compound  case  functional  remark  result
α-cristobalite-type SiO2(101) with a surface OCH3 concentration of 4.9 × 10¹⁸ m⁻²  surface O atom (bonded to C and Si; 1.3 Å below the surface's top heavy atom; one of 4 alike)  r2SCAN+rVV10  -  bonded O–C distance 1.42 Å; bonded O–Si distance 1.62 Å
H_O in low-density a-InGaZnO4 (5.24 g/cm³)  Fermi level at the CBM, ½O2 and ½H2 as reference states, averaged over 5 sites with 2 Ga and 1 Zn as nearest neighbors  HSE  a learned potential made the glass; not checked against measurements  formation energy in charge state +1 3.34 eV
reaction Ru(MeCp)2(g) + 17/2 CH3OH(g) → Ru(s) + 17/2 CO(g) + 12 CH4(g)  -  ωB97M-V with measured sublimation enthalpies  this method missed its lab check  enthalpy of reaction at 298 K -2.93 eV
free-standing HfO2 slab (parent phase: monoclinic P21/c, orientation: (-101), cation layers: 8)  with 3 adsorbed H2O per face in a 35 Å² surface unit cell  one-shot HSE06 on r2SCAN+rVV10 orbitals and geometries  not checked against measurements; sensitive to the arrangement of H  Δ(E_vac − E_VBM) relative to the bare film (bulk VBM, mean of the two faces) -0.69 eV